With r²SCAN, we obtain for the (100) As2 Ga4 N1 Sb1 surface in I$\bar{4}$2m (13.8 Å film) a surface energy σ of 1.0 J/m^2.
Calculations on the (100) Mo1 Nb1 O4 surface in I$\bar{4}$m2 (7.9 Å film) with rev-vdW-DF2 (remark: doubtful: it includes the strain energy of another functional's geometry) yield a surface energy σ of 1.4 J/m^2.
Calculations on the (010) Au1 Bi1 Ca1 Se3 surface in P2$_1$/m (6.0 Å film) with PET-OMAD-S (machine-learned potential) yield a surface energy σ of 0.5 J/m^2.
With HSE, we obtain for the (010) Ag2 Ga4 Sc3 surface in C2/m (8.8 Å film) (remark: doubtful: it includes the strain energy of another functional's geometry) a surface energy σ of 1.3 J/m^2.
With optB88-vdW, we obtain for the (110) Co4 Ir5 surface in I4/mmm (11.0 Å film) (remark: not the ground state; doubtful: it includes the strain energy of another functional's geometry) a surface energy σ of 3.3 J/m^2.
With HSE, we obtain for the (10$\bar{1}$0) Ga4 La1 Ni1 Ru2 surface in R$\bar{3}$m (3.6 Å film) (remark: doubtful: it includes the strain energy of another functional's geometry) a surface energy σ of 1.5 J/m^2.
With r2SCAN+SOC, we obtain for the (11$\bar{2}$0) Ca1 In2 La1 Rh4 surface in P$\bar{6}$m2 (11.3 Å film) (remark: doubtful: it includes the strain energy of another functional's geometry) a surface energy σ of 1.1 J/m^2.
With r²SCAN, we obtain for the (11$\bar{2}$0) In3 N5 Sc2 surface in R3m (5.2 Å film) a surface energy σ of 1.6 J/m^2.
Calculations on the (100) surface of Nb2MnSi2 in P4/mbm (9.5 Å film) with HSE (remark: not the ground state; doubtful: it includes the strain energy of another functional's geometry) yield a surface energy σ of 2.7 J/m^2.
Calculations on the (110) surface of SrY3In2 in Pmc21 (9.3 Å film) with HSE (remark: doubtful: it includes the strain energy of another functional's geometry) yield a surface energy σ of 1.0 J/m^2.
With LDA, we obtain for the (0001) Ni3Sn-type UPt$_3$ surface (7.4 Å film) a surface energy σ of 1.6 J/m^2.
With r²SCAN, we obtain for the (100) surface of MoB in I41/amd (6.2 Å film) a surface energy σ of 3.8 J/m^2.
Calculations on the (110) In3 Pd1 Sc4 surface in P4/mmm (7.0 Å film) with SevenNet-l3i5 (machine-learned potential) yield a surface energy σ of 0.8 J/m^2.
Calculations on the (110) Ni2 Ti3 W1 surface in P4/mmm (6.6 Å film) with r²SCAN yield a surface energy σ of 2.3 J/m^2.
With r²SCAN, we obtain for the (101) Ir1 Pt1 Sn4 surface in P4/mmm (11.1 Å film) a surface energy σ of 0.7 J/m^2.
With HSE03, we obtain for the (110) Mn3 Ni5 Pt2 surface in Pmmm (8.4 Å film) (remark: doubtful: it includes the strain energy of another functional's geometry) a surface energy σ of 1.6 J/m^2.